formula, space group, case, method, remark, result
"amorphous mixed oxide of indium, gallium and zinc in the atomic proportions 2:1:2", -, "O atom (bonded to 3 In; 3.08 Å from the defect) at interstitial H (charge +1; as a hydroxyl; nearest metals In at 2.5 Å, In at 2.7 Å, In at 2.8 Å, Zn at 2.8 Å and In at 2.9 Å)", DFT-r2SCAN, "not checked against measurements; a learned potential made the glass; includes a lasting rearrangement of the glass; without the cell's charged background, about 0.2 eV higher per unit of positive charge; with the core hole its sign may differ", initial-state O 1s binding-energy shift (relative to its element's mean in the defect-free film) -0.69 eV; initial-state O 1s binding-energy shift (relative to the same atom without the defect) 0.01 eV
the aqueous cleavage of the Si-O bond of SiF3-OSi(OH)F2 (a cluster model of SiO2) by F⁻, -, "3 further explicit waters, etchant at 1 mol/L, associative path", r2SCAN-D4/SMD//B3LYP-D4, this method missed its lab check; the vibrations don't confirm a saddle, "Gibbs energy of the fourth transition state relative to the separated reactants (Si-O breaks, 25 °C) -23.7 kJ/mol"
ordered Sc₀.₁₂₅Al₀.₈₇₅N, "Cm, no. 8", "C dopant on a Sc site, an ordered alloy", DD-RSH-CAM, this method missed its lab check, highest stable charge 1 e; lowest stable charge -1 e
Al₃Sc, "Pm3̄m, no. 221", "freestanding 0.71 nm (111) film, 3 atomic layers, with 3.5 N atoms/nm² adsorbed in an ordered layer on the top face", PBEsol on rescaled r2SCAN geometries, this method missed its lab check on elements' work functions, work function (mean of the top and bottom faces) 4.49 eV
the gas-phase dissociative electron attachment e⁻ + LiCp → Li⁻ + Cp, -, -, r2SCAN-D4//ωB97X-D3(BJ), not checked against measurements, thermochemical threshold energy at 0 K 3.02 eV
the gas-phase dissociative ionization e⁻ + InCl2(OH2) → InCl(OH2) + Cl⁺ + 2 e⁻, -, -, B2GP-PLYP-D3(BJ)//ωB97X-D3(BJ), not checked against measurements, thermochemical threshold energy at 0 K 14.87 eV
gaseous AsH(SiH3), -, name: hydrido(silyl)arsenic, ωB97X-D3(BJ), -, Hirshfeld charge on the As atom 0.01 e; Hirshfeld charge on the lone H on the central As -0.01 e; Hirshfeld charge on the silyl ligand 0.00 e; Hirshfeld spin population on the As atom 0.88; Hirshfeld spin population on the lone H on the central As 0.02; Hirshfeld spin population on the silyl ligand 0.10
gas-phase dissociative ionization e⁻ + GaMe2(hfac) → GaMe(hfac)⁺ + CH3 + 2 e⁻, -, hfac: hexafluoroacetylacetonato, r2SCAN-D4//ωB97X-D3(BJ), not checked against measurements, thermochemical threshold energy at 0 K 9.54 eV
glassy HfSiO₄, -, "reaction Si-O + H2 → Si-H + H-O of one molecule with one Si-O bond, lowest found in a search over such bonds", rev-vdW-DF2 on r2SCAN+rVV10 geometries, "barely checked against measurements; a learned potential made the glass; probably about 0.2 eV too low, to judge by coupled cluster on molecules; the search is unsure in glasses with a metal; the attacked bond doesn't fully break", transition-state energy (relative to the free gas and the empty glass) 1.44 eV
C, "Fd3̄m, no. 227", "Sr at a substitutional site, charge -1, 1 unpaired electron, no free-carrier scattering", r2SCAN + T-matrix and Boltzmann transport, this method missed its lab check on dopants that give free carriers; leaves out scattering by the defect's spin or reorientation; its structure depends on the supercell's size, threshold defect concentration (lowering the lattice thermal conductivity at 300 K by 10%) 1e+18 cm⁻³; threshold defect concentration (lowering the lattice thermal conductivity at 300 K by 50%) 1.3e+19 cm⁻³
the reaction MoOCl4* + Si* → MoOCl3* + SiCl* on Si-terminated hexagonal MoSi2(10-11), -, -, optB88-vdW//rev-vdW-DF2, the same calculation in rev-vdW-DF2 missed its lab check, activation barrier from the separately adsorbed reactants 0.68 eV
w-Zn₀.₈₃₃Mg₀.₁₆₇O with a 180° domain wall on (101̄0), -, "the zigzag inversion boundary IDB*, one random arrangement of 216 sites", HSE06 on r2SCAN+rVV10 geometries, not checked against measurements, "wall energy 139 mJ/m²; mean barrier for the wall to move one step, held flat 224 mJ/m²"
"aqueous conversion of [Ge(C2O4)2(H2O)2] (octahedral, singlet, ligand bound by 4 carboxyl O) to [Ge(C2HO4)(C2O4)(OH)(H2O)2] (octahedral, singlet, ligand bound by 3 carboxyl O, protonated at carboxyl O)", -, "balanced by liquid water; ligand, in any protonation state: oxalate", ωB97M-V/SMD//B3LYP-D4 with 12 explicit outer waters and a learned potential's vibrations, not checked against measurements; unsure by about 10 kJ/mol, standard Gibbs energy change at 25 °C 43.0 kJ/mol
Si dangling bond back-bonded to three Si atoms near the Al₂O₃/Si(001) interface, -, "0.9 Å into the Si from interface 1, the upper (001) face of Si against Al2O3, total charge 0, reaction: Si• + HF → Si-F + H", DFT-HSE06, "one path at one site in one model; the released atom ends up bonded, not free; more than one step, with one saddle converged; not checked against measurements", reverse barrier 0.47 eV
clean (110) surface of NiAl, -, "Cl atom (in Cl3Ge; bonded to Ge, and to Al of the surface; one of 2 alike) of reacted GeCl4 (split into Cl3Ge (on Al and Ni) and Cl (on Al and Ni)), coverage 1.08 per nm²", PBEsol ΔSCF on r2SCAN+rVV10 geometries, "its lab check passed, but had no case like this; other products may be lower", "core-level Cl 2p3/2 binding energy (from the Fermi level, calibrated to one measured line) 198.73 eV"
gaseous InH(OMe)2⁻, -, "doublet, anion of: hydridodimethoxoindium", ωB97X-D3(BJ), -, zero-point energy 2.346 eV
a shorted capacitor of polar (Pca21) Hf0.5Zr0.5O2 (001) between Ti-ended TiN(111) electrodes, -, "8 cation planes thick, ordered alloy, rock-salt TiN strained to fit the film, abrupt single-domain model, polarization counted from cubic fluorite, with Ti in place of all the outermost cations at its top interface, polarized toward the top interface", r2SCAN+rVV10, not checked against measurements; sensitive to spin; the film became distorted at an interface, electric displacement field in the film's middle 51.1 μC/cm²
Co(CO)₄⁺ + H + 2e⁻ channel in electron ionization of gaseous CoH(CO)₄, -, -, ωB97M-V//ωB97X-D3(BJ), not checked against measurements; far from the other functionals; the double hybrid and the other functionals disagree; a ground state's spin is unsure, thermochemical threshold energy at 0 K 9.51 eV
Si–N bond scission by aqueous HF/CH3COOH in the SiN_x model cluster SiF₃-NHSiH₃, -, "3 further explicit waters, etchant at 1 mol/L, its parts already together, associative path", PBE0-D3(BJ)/SMD//B3LYP-D4, this method missed its lab check, "Gibbs energy of the third intermediate relative to the separated reactants (adduct, 25 °C) -45.5 kJ/mol; Gibbs energy of the fourth transition state relative to the separated reactants (Si-N breaks and H transfer, 25 °C) -6.0 kJ/mol; Gibbs energy of the product complex relative to the separated reactants (25 °C) -55.6 kJ/mol"
reaction H2O* + O* → 2 OH* on Ru(0001) precovered with 11.8 O per nm², -, 1.02 nm² cell, optB88-vdW//rev-vdW-DF2, "the same calculation in rev-vdW-DF2 missed its lab check on clean surfaces' barriers; the layer rearranges into a higher form than its reference, and a lower one may exist", activation barrier from the separately adsorbed reactants 0.96 eV
substitutional Sn on the Se site in freestanding 1T-PtSe₂ monolayer, -, -, rev-vdW-DF2, "a lower bound, as the guest's own compounds aren't counted; not checked against measurements", "formation energy when neutral (Pt-rich, with Sn from α-Sn) 0.81 eV; formation energy when neutral (Se-rich, with Sn from α-Sn) 1.25 eV"
monoclinic HfO₂, "P2₁/c, no. 14", "Te dopant on an O site, on the O site with 4 Hf neighbours at a mean 2.20 Å, net spin 1 μB at charge +3 and 0 μB at charge +2, in a metastable form at charge +2", DFT-r2SCAN, it has rearranged away from the named sites; one charge is never the lowest (negative U); such values missed their lab check, emission width at 0 K (electron capture at charge +3) 0.53 eV
the reaction CH3N* → CH3* + N* on Si-terminated MnP-type RhSi(011) (axes b < a < c), -, -, optB88-vdW//rev-vdW-DF2, the same calculation in rev-vdW-DF2 missed its lab check, activation barrier from the adsorbed reactant 2.12 eV
amorphous Al₂O₃ with 7.2 OH/nm², -, "reaction Ta(NMe2)5 → Ta(NMe2)4* + NMe2* (Ta(NMe2)5 = pentakis(dimethylamido)tantalum), 1.11 nm² cell", optB88-vdW//r2SCAN+rVV10, not checked against measurements; one patch of a glass that a learned potential made; other bonds change too; the slab has a lower form, "reaction energy (from the separated reactants to the adsorbed products, with the surface annealed) -2.23 eV"